First-principles data

Y3SbTe2 (Immm) by r2SCAN+rVV10 => ρ 6.11 g cm⁻³, signed distance to the hull of all other phases (positive above) 5 meV per atom, atomisation energy per atom 5.01 eV/atom, electronic density of states at the Fermi level N(EF) 0.47 per eV per atom
La3PTe2 (C2/m) by r²SCAN => ρ 6.07 g cm⁻³, signed distance to the hull of all other phases (positive above) 1 meV per atom, atomisation energy per atom 5.18 eV/atom, electronic density of states at the Fermi level N(EF) 0.48 per eV per atom
Ba3InN (C2/m) by r²SCAN => ρ 4.95 g cm⁻³, signed distance to the hull of all other phases (positive above) -11 meV per atom, atomisation energy per atom 3.26 eV/atom, electronic density of states at the Fermi level N(EF) 0.42 per eV per atom
Ba2MgS3 (Pnma) by r2SCAN+rVV10 => ρ 3.99 g cm⁻³, signed distance to the hull of all other phases (positive above) 0 meV per atom, atomisation energy per atom 4.78 eV/atom
La2Pd3Si (R-3m) by r²SCAN => ρ 8.84 g cm⁻³, signed distance to the hull of all other phases (positive above) 122 meV per atom, atomisation energy per atom 4.95 eV/atom, electronic density of states at the Fermi level N(EF) 0.65 per eV per atom
LiNbO3-type NiTiO3 by r2SCAN+U => ρ 5.08 g cm⁻³, signed distance to the hull of all other phases (positive above) 10 meV per atom [measured: NiTiO3 (hexagonal, R-3): density = 5 g/cm³ (298 K)]
TlIn5S8 (Cm) by r2SCAN+rVV10 => ρ 5.23 g cm⁻³, signed distance to the hull of all other phases (positive above) 4 meV per atom, atomisation energy per atom 3.63 eV/atom
CaRuO4 (P-1) by r²SCAN => ρ 4.45 g cm⁻³, signed distance to the hull of all other phases (positive above) 14 meV per atom, atomisation energy per atom 5.10 eV/atom
Tl4Pb4Sn (I4/mmm) by r2SCAN+rVV10 => ρ 10.96 g cm⁻³, signed distance to the hull of all other phases (positive above) 16 meV per atom, atomisation energy per atom 2.81 eV/atom, electronic density of states at the Fermi level N(EF) 0.37 per eV per atom
Li4Sr2MgGe2N6 (C2/m) by r²SCAN => ρ 4.11 g cm⁻³, signed distance to the hull of all other phases (positive above) 42 meV per atom, atomisation energy per atom 3.90 eV/atom
CaY2S4 (Pnma) by r2SCAN+rVV10 => ρ 3.50 g cm⁻³, signed distance to the hull of all other phases (positive above) -1 meV per atom, atomisation energy per atom 5.75 eV/atom [measured: density = 3.48 g/cm³ (Yb3S4 type, low-temperature modification, X-ray)]
DyAsTe (Pnma) by vdW-DF-cx => ρ 8.29 g cm⁻³, signed distance to the hull of all other phases (positive above) -95 meV per atom
La3MnFeS7 (P63) by r²SCAN => ρ 4.55 g cm⁻³, signed distance to the hull of all other phases (positive above) -11 meV per atom, atomisation energy per atom 5.25 eV/atom
BiZrO4 (P2/c) by r²SCAN => ρ 7.36 g cm⁻³, signed distance to the hull of all other phases (positive above) 82 meV per atom, atomisation energy per atom 5.56 eV/atom
PtAs (P-3m1) by r²SCAN => ρ 11.56 g cm⁻³, signed distance to the hull of all other phases (positive above) 54 meV per atom, atomisation energy per atom 4.67 eV/atom, electronic density of states at the Fermi level N(EF) 0.36 per eV per atom
β-SrCN2 by r²SCAN => ρ 3.08 g cm⁻³, signed distance to the hull of all other phases (positive above) -416 meV per atom, atomisation energy per atom 5.72 eV/atom
ZrRh6Ge4 (P-6m2) by r²SCAN => ρ 10.02 g cm⁻³, signed distance to the hull of all other phases (positive above) 9 meV per atom, atomisation energy per atom 5.57 eV/atom, electronic density of states at the Fermi level N(EF) 0.37 per eV per atom
Tb7Cu3Te12 (P31m) by r²SCAN => ρ 6.71 g cm⁻³, signed distance to the hull of all other phases (positive above) 34 meV per atom
Sm2ScTaO7 (Imma) by HSE06 => ρ 7.39 g cm⁻³, signed distance to the hull of all other phases (positive above) 11 meV per atom
MgSb2Se4 (Cmc21) by r2SCAN+rVV10 => ρ 5.14 g cm⁻³, signed distance to the hull of all other phases (positive above) -2 meV per atom, atomisation energy per atom 3.23 eV/atom
SrMg3Ga2 (C2/m) by vdW-DF-cx => ρ 3.47 g cm⁻³, signed distance to the hull of all other phases (positive above) 19 meV per atom, electronic density of states at the Fermi level N(EF) 0.37 per eV per atom
Tl3NbS4 (I-43m) by r²SCAN => ρ 6.00 g cm⁻³, signed distance to the hull of all other phases (positive above) -54 meV per atom, atomisation energy per atom 3.86 eV/atom
Ca2Pt3Sn5 (Cmc2_1) by r²SCAN => ρ 9.49 g cm⁻³, signed distance to the hull of all other phases (positive above) -35 meV per atom, atomisation energy per atom 4.52 eV/atom, electronic density of states at the Fermi level N(EF) 0.25 per eV per atom
La4HgTe3 (Cmmm) by r2SCAN+rVV10 => ρ 7.01 g cm⁻³, signed distance to the hull of all other phases (positive above) 5 meV per atom, atomisation energy per atom 4.65 eV/atom, electronic density of states at the Fermi level N(EF) 0.48 per eV per atom
Sc6In2O (Fm-3m) by r²SCAN => ρ 4.73 g cm⁻³, signed distance to the hull of all other phases (positive above) 24 meV per atom, atomisation energy per atom 4.58 eV/atom, electronic density of states at the Fermi level N(EF) 0.72 per eV per atom
Y2Mo4O15 (P-1), no spin by r2SCAN+U => ρ 4.27 g cm⁻³
Ta5B6 (Cmmm) by r²SCAN => ρ 13.77 g cm⁻³, signed distance to the hull of all other phases (positive above) -1 meV per atom, atomisation energy per atom 7.80 eV/atom, electronic density of states at the Fermi level N(EF) 0.23 per eV per atom
tetragonal spinel Mn2TiO4 by r²SCAN => ρ 4.59 g cm⁻³, signed distance to the hull of all other phases (positive above) 8 meV per atom, atomisation energy per atom 5.77 eV/atom [measured: density = 4.49 g/cm³ (α)]
Bi3SeS3 (P2_1/m) by r2SCAN+rVV10 => ρ 6.76 g cm⁻³, signed distance to the hull of all other phases (positive above) 123 meV per atom, atomisation energy per atom 3.10 eV/atom, electronic density of states at the Fermi level N(EF) 0.27 per eV per atom
DyLu2Co9 (R-3m) by PBEsol => ρ 10.69 g cm⁻³, signed distance to the hull of all other phases (positive above) -9 meV per atom, electronic density of states at the Fermi level N(EF) 1.28 per eV per atom
ordered Sr0.25Ca0.75Si (Pmm2) by r²SCAN => ρ 2.69 g cm⁻³, signed distance to the hull of all other phases (positive above) 10 meV per atom, atomisation energy per atom 3.92 eV/atom, electronic density of states at the Fermi level N(EF) 0.35 per eV per atom
Ti3N (P6_3/mmc) by r²SCAN => ρ 4.81 g cm⁻³, atomisation energy per atom 5.73 eV/atom, electronic density of states at the Fermi level N(EF) 0.909 per eV per atom